Simulation summary

Compound  Space group  Case  Theory  Remark  Substitution energy [eV]
cubic antiperovskite rubidium auride oxide  -  Se_O, on 1 of 7 sublattice sites  hybrid DFT (HSE06)  -  0.08
RuCoCu2Al4  P4mm  Sn substituting for Al (next to 6 Al, 4 Co and 4 Cu), 1 in 16  MACE-MPA-0 (machine-learned potential)  -  1.55
triclinic BiSbSe2Te  P-1, No. 2  Br_Se (next to 2 Bi and 1 Sb), on 1 of 12 sublattice sites  HSE06+D3(BJ)  -  0.08
monoclinic In7GaAsSb7  Cm, No. 8  Te_Sb (site 1 of 7), on 1 of 21 sublattice sites  SG4  doubtful: it includes the strain energy of another functional's geometry  -0.14
monoclinic Ga4PAs3  Pm, No. 6  Se_As (site 5 of 6), on 1 of 12 sublattice sites  r2SCAN+rVV10+SOC  doubtful: it includes the strain energy of another functional's geometry  0.69
tetragonal Ba2TiMoO6  I4/mmm, No. 139  N_O, on 1 of 18 sublattice sites  DFT-PBEsol  -  2.95
tetragonal LaRu2In2B  P4/mmm, No. 123  P_B, on 1 of 4 sublattice sites  MS0  doubtful: it includes the strain energy of another functional's geometry  -0.57
Hf3TaAl2C2  P3m1  Y substituting for Hf (site 2 of 3), 1 in 12  r2SCAN+SOC  doubtful: it includes the strain energy of another functional's geometry  1.39
rhombohedral In3Se4  R-3m, No. 166  Sb_In (6-fold site), on 1 of 12 sublattice sites  rVV10  -  0.86
monoclinic Sc5GeS5  C2/m, No. 12  Se_S (site 2 of 3), on 1 of 20 sublattice sites  r2SCAN+SOC  doubtful: it includes the strain energy of another functional's geometry  0.54
MnP-type palladium monosilicide  Pnma, No. 62  Ga_Pd, on 1 of 16 sublattice sites  TM  doubtful: it includes the strain energy of another functional's geometry  2.30
orthorhombic distrontium cuprate  Immm, No. 71  Sb_Cu, on 1 of 5 sublattice sites  DFT-PBEsol  -  0.10